First-principles data

[DFT-r2SCAN] Hf3Pd2In3 in P-62m, no. 189: first-neighbor distance r(Hf–Pd) = 2.80 angstrom, first-neighbor distance r(Pd–In) = 2.92 angstrom
[r²SCAN+rVV10] La8AsTe4S3 in R-3m, no. 166: average partial charge on lanthanum by Bader partitioning = 1.52 e, average partial charge on arsenic by Bader partitioning = -1.88 e, average partial charge on tellurium by Bader partitioning = -1.36 e, average partial charge on sulfur by Bader partitioning = -1.63 e